Calculated properties

1. hydroxylated m-HfO$_2$(-111) (2.3 terminal OH and 2.3 μ-OH per nm²), band of the O-H stretch of OH bonded to Hf (one mode per cell) at the reacting site before the step O-H* + HfCl4 → O-HfCl3* + HCl, 1.3 nm² cell: rev-vdW-DF2 (remark: not checked against measurements) infrared band strength per cell for out-of-plane polarisation 12 km/mol
2. wurtzite aluminium nitride [P6$_3$mc], beryllium-boron pair (BeAl–BAl), charge -1, C1 symmetry, atom: the defect's Be, with 4 N as neighbours: r²SCAN maximum eigenvalue of the atom's 3×3 on-site Hessian block (all other atoms frozen) 10.8 eV/Å², self-force constant along the middle principal axis with the rest of the lattice frozen 9.76 eV/Å², lowest eigenvalue of the single-atom Hessian (all other atoms frozen) 6.46 eV/Å²
3. hydroxylated monoclinic ZrO$_2$ (-111) surface with a bridging OH density of 4.5 nm⁻², reaction Zr(NMe2)4 → Zr(NMe2)3* + NMe2* (Zr(NMe2)4 = tetrakis(dimethylamido)zirconium) at a full inhibitor layer of (dimethylamino)trimethylsilane (bound by SiMe3(NMe2) + H* → SiC3H9* + C2H7N; 3.0 per nm²), 1.33 nm² cell: r2SCAN+rVV10 (remark: not checked against measurements; other bonds change too) energy of the adsorbed products relative to the separated reactants 0.96 eV
4. Hf$_{0.5}$Zr$_{0.5}$O$_2$ (Pca2₁), (101) film at +3% biaxial strain, one quasi-random Hf16Zr16O64 cell: LDA (remark: not checked against measurements) ε$_r$^S (static, mean) 27.2, clamped out-of-plane dielectric constant of the film (static) 24.2, tr(ε$_∞$)/3 5.33, low-frequency dielectric constant along [100], the long axis, at constant strain 21.5, κ along b (static, fixed strain) 31.2, static dielectric constant along the polar c axis at fixed strain 29.0
5. bond scission in CCHCHCHC* to give CHCHCHC* and a carbon adatom on Rh(111) with a pre-existing oxygen adlayer of 6.0 atoms per nm², 1.01 nm² cell: harmonic transition-state theory on optB88-vdW//rev-vdW-DF2 (remark: the same calculation in rev-vdW-DF2 missed its lab check on clean surfaces' barriers) 200 °C forward rate constant, log10(k/s⁻¹) -7.0, 300 °C forward rate constant, log10(k/s⁻¹) -3.6, 400 °C forward rate constant, log10(k/s⁻¹) -1.2, log₁₀(k_−1/s⁻¹), reverse step, per site with θ = 1 for each reacting adsorbate, T = 300 °C 5.2
6. gaseous H2S, name: hydrogen sulfide: ωB97X-D3(BJ) Hirshfeld charge of the sulfur atom -0.13 e, per-atom H Hirshfeld charge 0.07 e
7. NH3 adsorbed on Si-terminated ZrSi2(021) (axes c < a < b): rev-vdW-DF2 ΔZPE of adsorption 0.11 eV, q$_{Bader}$(ads) 0.02 e, ΔΦ$_{ads}$ at an area of 0.92 nm² per adsorbate -0.79 eV, ω$_{max}$ of the adsorbate (harmonic) 3429 cm^-1
8. N-doped amorphous In-Zn-O (one N_O, In:Zn = 1:2), at an O site originally bonded to In at 2.11 Å, In at 2.13 Å, In at 2.26 Å, In at 2.32 Å: HSE06 (remark: a learned potential made the glass; not checked against measurements, and a related check on crystals missed; a single hole may be bound too weakly; one site in one model) transition level ε(0/-1) measured down from the CBM 1.23 eV, transition level ε(0/-1) measured from the VBM 0.83 eV
9. the gas-phase ion-pair formation e⁻ + SH(OiPr) → S(OiPr)⁺ + H⁻ + e⁻: B2GP-PLYP-D3(BJ)//ωB97X-D3(BJ) (remark: not checked against measurements) thermochemical threshold E$_{th}$(0 K) 10.92 eV
10. Br atom transfer from adsorbed AlBrCl3 to the Al-terminated Al3Ta(110) surface, leaving AlCl3*: rev-vdW-DF2 (remark: this method puts whole depositions too far uphill) ΔE$_{rxn}$ (species adsorbed separately) -0.25 eV
11. Pd$_2$Al$_3$ [P-3m1], 0.2 at.% excess Pd: r2SCAN + dilute-defect thermodynamics (remark: this method missed its lab check on diffusion in compounds; a lower path may exist) c-axis effective activation energy for diffusion mediated by Pd vacancies at 300 °C, E$_f$ + E$_m$ 4.11 eV, apparent c-axis diffusion activation energy at 300 °C, Al antisite–vacancy complex mechanism, formation plus migration 5.69 eV, apparent c-axis diffusion activation energy at 300 °C, Pd antisite–vacancy complex mechanism, formation plus migration 3.94 eV, effective activation energy for divacancy-mediated diffusion along the c axis at 300 °C (formation + migration) 4.57 eV, effective diffusion activation energy, interstitial Pd, c direction, 300 °C, including formation and migration contributions 4.66 eV
12. gaseous AlF, name: aluminium monofluoride: binary-encounter-Bethe (BEB) theory on Hartree-Fock orbitals with an ωB97M-V threshold (remark: not checked against measurements) σ$_{max}$ (total electron-impact ionization) 3.94 Å², electron ionization (EI) cross-section peak energy 67 eV
13. clean (100) surface of TiN, 1-hexyne adsorbed, 1.16 nm² cell: rev-vdW-DF2//r2SCAN+rVV10 (remark: not checked against measurements) adsorption energy for molecular (undissociated) adsorption, negative if favorable -0.79 eV
14. a-InGaZnO (In:Ga:Zn = 2:1:1), In atom (bonded to 5 O at 2.08 to 2.19 Å) (the lower in coupling of 2 such), defect-free, quenched sample 1: r²SCAN (remark: such values missed their lab check, which had only other elements; a learned potential made the glass) ¹¹⁵In NMR quadrupolar coupling parameter C_Q -207 MHz, quadrupole asymmetry parameter η 0.62
15. the reaction 3 Al(C2H5)3(g) + IrF6(g) → IrAl(s) + 2 AlF3(g) + 9 C2H4(g) + 9/2 H2(g): ωB97M-V with measured sublimation enthalpies and rev-vdW-DF2's formation energy of the solid (remark: this method missed its lab check) heat of reaction at 298 K (ΔH) -9.41 eV
16. the gas-phase dissociative electron attachment e⁻ + SiF3(O2CH) → SiF2(O2CH)⁻ (rearranged) + F: PBE0-D3(BJ)//ωB97X-D3(BJ) (remark: not checked against measurements) thermochemical threshold E$_{th}$(0 K) 4.13 eV